## α-quartz SiO2 [P3221], Hf on Si's site next to Hf on Si's site, charge +1, spin 1/2, about C1 symmetry, nucleus: O with 1 Si at 1.62 Å and 1 Hf at 1.93 Å, 2.47 Å from the atom with the most spin
hybrid DFT (HSE06) results
net p-electron spin within the atom's projector augmented-wave sphere: 0.064 electrons

## wurtzite GaN, Be interstitial adjacent to a substitutional Fe impurity at the Ga site (Be(i)–Fe(Ga)), charge +2, spin 5/2, about Cs symmetry, nucleus: N with 3 Ga at 1.94 to 1.96 Å and 1 Fe at 1.96 Å, 1.96 Å from the atom with the most spin
hybrid DFT (HSE06) results
net p-electron spin within the atom's projector augmented-wave sphere: 0.111 electrons

## monoclinic HfO2 [No. 14], Cu interstitial adjacent to a substitutional Sr impurity at the Hf site (Cu(i)–Sr(Hf)), charge +2, spin 1/2, about C1 symmetry, nucleus: O with 2 Hf at 2.04 to 2.08 Å, 1 O at 2.09 Å and 1 Sr at 2.37 Å, with the most spin
hybrid DFT (HSE06) results
net p-electron spin within the atom's projector augmented-wave sphere: 0.488 electrons

## monoclinic ZrO2 [P21/c], Al on Zr's site next to Ta on Zr's site, charge -1, spin 1/2, about C1 symmetry, nucleus: O with 1 Ta at 2.02 Å and 2 Zr at 2.08 to 2.11 Å, 2.02 Å from the atom with the most spin
hybrid DFT (HSE06) results
net p-electron spin within the atom's projector augmented-wave sphere: 0.004 electrons

## ZrHfO4 [No. 7], H interstitial adjacent to a substitutional W impurity at the Hf site (H(i)–W(Hf)), polar orthorhombic phase, Hf and Zr in alternate (001) planes, charge -1, spin 1, about C1 symmetry, nucleus: O with 1 W at 2.14 Å, 2 Zr at 2.14 to 2.23 Å and 1 Hf at 2.28 Å, 2.14 Å from the atom with the most spin
hybrid DFT (HSE06) results
net p-electron spin within the atom's projector augmented-wave sphere: 0.032 electrons

## alpha-Al2O3 [No. 167], substitutional Y impurity at the Al site adjacent to a substitutional Mg impurity at the Al site (Y(Al)–Mg(Al)), charge +1, spin 1, about C1 symmetry, nucleus: O with 4 Al at 1.88 to 2.05 Å, 2.44 Å from the atom with the most spin
hybrid DFT (HSE06) results
net p-electron spin within the atom's projector augmented-wave sphere: 0.151 electrons

## rock salt MgO, substitutional N impurity at the O site adjacent to a substitutional Li impurity at the Mg site (N(O)–Li(Mg)), charge 0, spin 1, about C2v symmetry, nucleus: O with 5 Mg at 2.06 to 2.09 Å and 1 Li at 2.16 Å, 2.98 Å from the atom with the most spin, mean of 4 alike
hybrid DFT (HSE06) results
net p-electron spin within the atom's projector augmented-wave sphere: 0.027 electrons

## beta-Ga2O3 [C2/m], Fe on Ga's site next to Ge on Ga's site, charge 0, spin 2, on the Ga site with 4 O at a mean 1.84 Å and the Ga site with 6 O at a mean 2.00 Å, about C1 symmetry, nucleus: O with 2 Ga at 1.81 Å and 1 Fe at 2.00 Å, 2.0 Å from the atom with the most spin
hybrid DFT (HSE06) results
net p-electron spin within the atom's projector augmented-wave sphere: 0.031 electrons